Simulation summary

| Crystal | System | Method | Remark | C_Q (e²qQ/h) of ¹¹⁵In [MHz] | Asymmetry η<sub>Q</sub> of the quadrupole coupling tensor |
|---|---|---|---|---|---|
| InGaZnO<sub>4</sub> (amorphous, quench rate = 270 K/ps) | In atom (with a share of the trapped electrons; neighbours O at 2.10, 2.24, 2.26 and 2.38 Å; nearest metal In at 2.95 Å; 2.73 Å from the defect) at an O vacancy holding one H (charge -1; as H on metal; the missing O was bonded to 2 In and 1 Ga; nearest metals Ga at 1.6 Å, In at 2.1 Å, In at 2.7 Å, Ga at 3.5 Å and Ga at 3.6 Å) | HSE06 on r²SCAN geometries | such values missed their lab check, which had only other elements; a learned potential made the glass; it may ionize in a larger cell; metals trap two of the electrons, and in HSE06 such forms are almost never as stable as charge +1 | -196 | 0.54 |